DFT results

CuGaTa4 (space group I422) / PET-OMat-S (machine-learned potential) / bulk modulus: 189 GPa
Be2Zn2SeTe3 (space group Cm) / DFT (PBEsol) / bulk modulus: 58 GPa
Al6AsN4P (space group P3m1) / PET-OMAD-S (machine-learned potential) / bulk modulus: 121 GPa
Cd2PSb3Si2 (space group C2) / SG4 / bulk modulus: 58 GPa
HI2La (space group R3m) / optB88-vdW / bulk modulus: 24 GPa
IrRu5W2 (space group Amm2) / PET-OMAD-S (machine-learned potential) / bulk modulus: 318 GPa
C3NScSn3 (space group Pm) / SevenNet-0 (machine-learned potential) / bulk modulus: 141 GPa
N4Ti3W (space group Cmm2) / PET-OMat-S (machine-learned potential) / bulk modulus: 293 GPa
C2V2Zr (space group Immm) / SevenNet-l3i5 (machine-learned potential) / bulk modulus: 207 GPa
CuInMgPt (space group F-43m) / DFT (PBEsol) / bulk modulus: 124 GPa
Ti2PdAl3 (space group R-3m) / EAM (force field) (remark: doubtful: it relaxed to a cell whose proportions differ from the given one's by over 8%) / bulk modulus: 69 GPa
LaPt2Sb2Sr (space group P-3m1) / SevenNet-l3i5 (machine-learned potential) / bulk modulus: 73 GPa